Calculated properties

Compound; Space group; Case; Functional; Cubic forces at classical thermal displacements percent of harmonic; Four phonon percent of heat carrying phonons scattering; Tunnelling percent of conductivity
orthorhombic BiIn2SbO8; Cmmm, No. 65; at 600 K; r²SCAN; 20; 13; 5
3R-LaCuO2; -; at 300 K; r²SCAN; 20; 20; 1